Computed values

formula & case & method & remark & log10 of the rate constant of the reaction from the adsorbed state in s⁻¹ (250 °C) \\
\hline
amorphous HfO₂ surface bearing 6.7 OH groups per nm² & reaction acetone → acetone* (bound by its C and its O), 1.19 nm² slab cell, gas phase at 10 Pa & transition-state theory on rev-vdW-DF2//r²SCAN+rVV10 & this method missed its lab check on sticking probabilities; one patch of a glass that a learned potential made; with estimated vibrations & 6.5 \\